crystal & symmetry & theory & result \\
\hline
Zr4Co2In3Ga2 & P2/m & r2SCAN & mean Bader charge on zirconium atoms 1.34 e; mean Bader charge on cobalt atoms -1.24 e; mean Bader charge on indium atoms -0.47 e; mean Bader charge on gallium atoms -0.73 e \\
Ba2InF8 & P-1 & r2SCAN & mean Bader charge on barium atoms 1.75 e; mean Bader charge on indium atoms 2.18 e; mean Bader charge on fluorine atoms -0.71 e \\
Sc4CoZn & F-43m & r2SCAN & mean Bader charge on scandium atoms 1.14 e; mean Bader charge on cobalt atoms -2.71 e; mean Bader charge on zinc atoms -1.55 e \\
Ti5MnSb2 & I4/mcm & r2SCAN & mean Bader charge on titanium atoms 1.00 e; mean Bader charge on manganese atoms -1.57 e; mean Bader charge on antimony atoms -1.72 e \\